DFT results

We ran r2SCAN+rVV10//rev-vdW-DF2 on the elementary step PtF6* → PtF5* + F* on the Si-terminated (011) surface of PtSi (axes b < a < c) (remark: this method puts whole depositions too far uphill) and found that its reaction energy relative to isolated adsorbed species, without coadsorbate interactions is -2.63 eV. We ran PBE0-D3(BJ)/SMD//B3LYP-D4 on the aqueous cleavage of the Si-Cl bond of Si(OSiH3)(OH)2-Cl (a cluster model of SiO2 with leftover Cl) by HF (3 further explicit waters, etchant at 1 mol/L, associative path) (remark: this method missed its lab check; the change with temperature is unreliable) and found that its decadic logarithm of the Eyring–Polanyi rate per bond in s⁻¹ at 80 °C with etchant at 1 mol dm⁻³ is 4.6. When a Si atom (bonded to 4 Si at 2.34 to 2.37 Å; 1.5 Å into the Si from the interface) in a stack of SiO2 on (111)-oriented Si is calculated with r2SCAN ΔSCF on HSE06 geometries (remark: atoms' shifts narrowly missed their lab check; one small model of the interface; the frozen core made Si's shifts 12% too large in test molecules), the Si 2p core-level shift with respect to the mean binding energy in the silicon interior is -0.22 eV. When interstitial H in amorphous In-Ga-Zn-O with an In:Ga:Zn atomic ratio of 4:1:1 (174-atom cell, configuration 5, Fermi energy at the conduction band edge, ½H2 reference) is calculated with HISS (remark: a learned potential made the glass; not checked against measurements; corrected for the glass's own relaxation), the E_f at the most stable site (q = +1) is -0.71 eV.